Calculated properties

compound & space group & system & theory & average coefficient of linear thermal expansion between 300 K and 1000 K from MD simulations using a universal machine-learning potential [ppm/K] \\
\hline
NiGe$_{2}$ & Cmce & temperature: 1000 & PET-MAD, by classical dynamics & 18.3 \\